[r2SCAN meta-GGA] hexagonal Ru4GeSi (P-6m2): electronic density of states near the Fermi level (within about 0.2 eV) = 0.901 states/eV per atom, spin polarization ratio near the Fermi energy = -47.55 %, maximum local spin moment = 1.025 Bohr magnetons
[PET-OMat-S (machine-learned potential)] RuPdSi2 (P21): ΔHf = -0.6 eV per atom
[DFT (PBEsol)] hexagonal Mg3Sr (P6_3/mmc), +2.25% equibiaxial strain in (0001): electronic density of states near the Fermi level (within about 0.2 eV) = 0.689 states/eV per atom, mean in-plane stress σ∥ (positive = tensile) = 1.089 GPa
[DFT (PBE)] monoclinic SnGaInO5 (P2/m): volume = 13 Å³/atom
[r2SCAN meta-GGA] cubic Al5CuSe8 (F-43m): volume = 21 Å³/atom
[DFT (PBE)] tetragonal VZrSe4 (P4/mmm): electronic density of states near the Fermi level (within about 0.2 eV) = 0.391 states/eV per atom, spin polarization ratio near the Fermi energy = 49.90 %, maximum local spin moment = 1.882 Bohr magnetons
[DFT-LDA] rhombohedral Fe2CO (R-3m), spin-paired calculation: volume = 8 Å³/atom
[r2SCAN meta-GGA] tetragonal SnHfSrBaO6 (P4_2/m): volume = 14 Å³/atom
[r2SCAN meta-GGA] orthorhombic In4SbAs3 (Amm2): calculated band gap Eg = 0.0 eV
[HSE06@PBE] Cd2Ta2O7 (Fd-3m), +4.5% biaxial strain in the (110) plane: calculated Eg^dir = 3.685 eV
[DFT (PBE)] cubic Cu2V4C (Fd-3m): maximum local spin moment = 0.000 Bohr magnetons
[DFT (PBEsol)] Hf2Ta3Nb2C7 (I4mm), +2% biaxial strain in the (001) plane, other dimensions held: electronic density of states near the Fermi level (within about 0.4 eV) = 0.314 states/eV per atom, elastic strain energy = 21.24 meV atom⁻¹, mean in-plane stress σ∥ (positive = tensile) = 14.34 GPa
[rVV10] monoclinic WPbS2Se2 (Cm), in the SnWS2Se2 lattice: electronic density of states near the Fermi level (within about 0.2 eV) = 0.299 states/eV per atom
[optB86b-vdW] cubic NiHfSi (F-43m), uniaxial strain ∥ [001]: +1.5%: volume = 16 Å³/atom
[GFN1-xTB (tight binding)] MoW2S6, two-dimensional crystal, uniaxial Δa/a0 = +1.2%, with a the shortest lattice vector: direction-averaged hole mass mh (harmonic mean) = 1.097 m₀, elastic strain energy = 1.335 meV atom⁻¹, in-plane uniaxial stress (+ tensile, − compressive) = 1.157 N/m
[SevenNet-0 (machine-learned potential)] Pb2SnSe3 (P-3m1): modulus of rigidity (Hill average) = 18.41 GPa, polycrystalline Young's modulus (Hill) = 48.22 GPa, elastic stiffness c11 = 66.71 GPa, elastic stiffness c12 = 25.26 GPa, elastic stiffness c13 = 35.67 GPa, elastic stiffness c33 = 53.56 GPa